DFT results

Formula  Symmetry  System  Method  Remark  Result
junction of two Si-terminated CaF2-type CoSi₂(111) electrodes separated by a layer of F with an areal density of 8.2 atoms nm⁻²  -  listed from the bottom up, close-packed rows parallel, the two leads aligned  PBEsol + Landauer transport  the same calculation in r2SCAN missed its lab check on sharp joins of pure metals; an idealized interface; a lower structure may exist  RA product 5.47 fΩ m²; average reflection probability R 82.1 %; Landauer conductance per unit cross-sectional area 0.1500 ×10¹⁵ S/m²
α-gallium nitride  -  antimony incorporated on the nitrogen sublattice (Sb_N), charge +2, spin 1, about C1 symmetry, nucleus: Sb with 4 Ga at 2.44 to 2.55 Å, part of the defect and with the most spin  PBEsol on HSE06 geometries  the ground state is unsure; the isotropic part lacks core polarization; in a test radical the isotropic part was over 25% off the all-electron value  ¹²¹Sb Fermi contact hyperfine constant 27.7 MHz; axial hyperfine parameter b of ¹²¹Sb (A∥ = A_iso + 2b) -179 MHz
monoclinic HfO2  P21/c  Ti on Hf's site next to a vacancy of O, charge -2, spin 1, on the O site with 4 Hf at a mean 2.20 Å, about C1 symmetry, nucleus: O with 2 Hf at 1.98 to 2.04 Å and 1 Ti at 2.17 Å, 2.17 Å from the atom with the most spin  DD-PBE0 on HSE06 geometries  the sign means little, as η is near 1  C_Q(¹⁷O) 0.60 MHz
180° domain wall on the (010) plane of Pca2_1 Hf₀.₅Zr₀.₅O₂  -  with the tetragonal pattern kept and the polar layers in register, cations ordered in planes that alternate along c, at -1% biaxial strain across the polar axis  PBEsol  not checked against measurements  domain-wall energy 388.6 mJ/m²; E_b for whole-wall migration by one step, oxygen staying within its cation tetrahedron 24.4 mJ/m²; polarisation jump ΔP across the wall, oxygen not leaving its cation tetrahedron 115.0 μC/cm²
β-phase Si₃N₄(0001) surface carrying 6.0 fluorine atoms and 6.0 NH groups per nm² on which 2.7 nitrogen atoms per nm² have then been exchanged for 3 F apiece  -  1.50 nm² cell  rev-vdW-DF2//r2SCAN+rVV10  a rebuilt layer, which a real surface needn't reach; this coverage is unstable against its neighbours, or a lower structure was missed  vacuum potential energy step change from the unmodified surface, relative to the deep-slab potential 0.72 eV
H-adatom-decorated vanadium-on-Mo defect in unsupported monolayer MoS₂ (2H phase)  -  -  HSE06  such sites, shapes and spins missed their lab check  net spin magnetic moment (q = -1) 1 μ_B; d_NN(V–S), q = -1 2.29 Å; net atomic charge of V from Bader analysis, charge state -1 1.45 e; d_NN(H–S), q = -1 1.36 Å; net atomic charge of H from Bader analysis, charge state -1 0.04 e
isolated Mo adatom on Ru(0001) whose top layer contains Pt at a fraction of 1/4  -  -  PBEsol  the same calculation in r2SCAN+rVV10 missed its lab check on metal adatoms; the added element's arrangement is assumed  adsorption energy relative to the free atom (negative = bound) -6.006 eV
tetragonal pentamolybdenum trisilicide  -  -  RPBE  not checked against measurements  e-ph coupling constant 0.489; λ_tr (∥ a) 0.465; c-axis transport electron–phonon coupling constant 0.486; ω_log 21.1 meV
MoO(NH₂)(OH)* → MoO(NH₂)* + OH* on the Mo/N-terminated β-Mo₂N(001) surface  -  -  r2SCAN+rVV10//rev-vdW-DF2  the same calculation in rev-vdW-DF2 missed its lab check  E_a from the adsorbed reactant 0.46 eV
Cu  Fm-3m  Ru on Cu's site next to a vacancy of Cu, in the lowest form on its migration path  RPBE  a rival form or path lies close; the same calculation in PBEsol missed its lab check  lowest eigenvalue of the elastic dipole tensor (positive for lattice expansion) -1.2 eV; median of the three elastic dipole tensor eigenvalues (positive when the crystal tends to expand) -1.2 eV; highest principal component of the elastic dipole tensor, P_max (positive for expansion of the host) -1.1 eV
β-ZrF4(-111)  -  ligand transfer F* + HCl → Cl* + HF, which hands Cl to a top Zr atom (originally bonded to 6 F), 1.80 nm² cell  rev-vdW-DF2//r2SCAN+rVV10  not checked against measurements  energy of adsorption before the reaction step (negative if bound) -0.33 eV; energy of the separated products relative to the separated reactants 0.29 eV; energy of the adsorbed product state with respect to the separated reactants 0.15 eV; energy to desorb the gaseous product 0.14 eV
first intermediate in the aqueous cleavage of the Ge-Ge bond of Ge(SiH3)2(OH)-GeH3 (a cluster model of SiGe) by OH⁻  -  3 further explicit waters, etchant at 1 mol/L, associative path; at this point: adduct  B3LYP-D4/C-PCM  -  distance between the central Ge and the leaving Ge 2.440 Å
Al₂O₃/In₀.₅Ga₀.₅As(001) stack (As-terminated substrate)  -  added O atom (bonded to 1 H at 0.97 Å, 1 Ga at 1.93 Å and 1 In at 2.45 Å; 2.9 Å into the In0.5Ga0.5As from the interface) at O on As's site with added H (charge +2; 3.0 Å into the In0.5Ga0.5As from the interface) in a stack  HSE06  one small model of the interface; the alloy is an ordered stand-in  net charge on O from ground-state IAO population analysis -0.75 e
Mg and Sn co-doped wurtzite AlN (12.5% and 12.5% of cation sites, respectively)  -  stress-free, one quasi-random Al36Mg6Sn6N48 cell, single domain  LDA  the same calculation in r2SCAN+rVV10 missed its lab check  piezoelectric modulus d33 7.9 pm/V; piezoelectric modulus d31 -3.3 pm/V; piezoelectric modulus d15 -4.1 pm/V; clamped-film piezoelectric coefficient d33,f along c 5.64 pm/V
amorphous InGaZnO4  -  O atom (bonded to 2 In and 1 Ga; 3.69 Å from the defect) at interstitial H (charge +1; as a hydroxyl; nearest metals Ga at 2.5 Å, Zn at 2.5 Å, Zn at 2.7 Å, Ga at 2.7 Å and Ga at 2.8 Å)  HSE06 on r2SCAN geometries  such values missed their lab check; a learned potential made the glass; includes a lasting rearrangement of the glass  ¹⁷O quadrupolar coupling constant C_Q 4.22 MHz
a-MoO₃ with 4.1 OH/nm² (Mo native oxide model)  -  H2 adsorbed, 1.46 nm² cell  transition-state theory on rev-vdW-DF2//r2SCAN+rVV10  not checked against measurements; one patch of a glass that a learned potential made  log10[k_des,mol (s⁻¹)] at 450 °C 13.2